formula; case; theory; remark; result
Sr-site co-substituted SrHfO₃ perovskite (1 La + 1 Li, 8-f.u. cell); most stable configuration found, fully relaxed, Pm symmetry, pseudocubic a ≤ b ≤ c, clamped single-domain values at 0 K; GGA-PBEsol; not checked against measurements; "permittivity between fields of ±1 MV/cm (along a) 35.1; polarization induced by 1 MV/cm (along a, in the stiffer sense) 3.01 μC/cm²; energy density stored at 1 MV/cm (along a, in the stiffer sense) 1.50 J/cm³; polarization induced by 1 MV/cm (along a, in the softer sense) 3.03 μC/cm²; energy density stored at 1 MV/cm (along a, in the softer sense) 1.52 J/cm³"
Ruddlesden-Popper Sr₅Ti₄O₁₃ supercell (2 f.u.) in which Ba replaces 2 of the Sr atoms; lowest arrangement found, stress-free, space group Aea2, the ideal Ruddlesden-Popper cell's axes a ≤ b, single domain at 0 K and fixed strain; DFT-LDA; "the same calculation in r2SCAN+rVV10 missed its lab check; functionals disagree on whether it's polar; the cell is polar, so this may be a frozen ferroelectric's response"; "permittivity between fields of ±1 MV/cm (along b) 168; polarization induced by 1 MV/cm (along b) 14.81 μC/cm²; energy density stored at 1 MV/cm (along b) 4.99 J/cm³"